Formula & Case & Method & Remark & Surface energy σ (mean of both faces) [J m⁻²] & Energy measured from that of the bulk P21/c monoclinic structure [meV per cation] & abs(E$_{vac}$(top face) − E$_{vac}$(bottom face)) [eV] \\
\hline
slab model of the antipolar orthorhombic Pbca Hf$_{0.5}$Zr$_{0.5}$O$_2$ (010) surface (free-standing, 6 cation layers) & hkl relative to a 10.0 Å × 5.2 Å × 5.1 Å cell, alternating Hf and Zr cation planes, unpassivated & PBEsol on r2SCAN+rVV10 geometries & not checked against measurements; it may have no barrier to the lower form; only metastable & 1.70 & 489.0 & 0.81 \\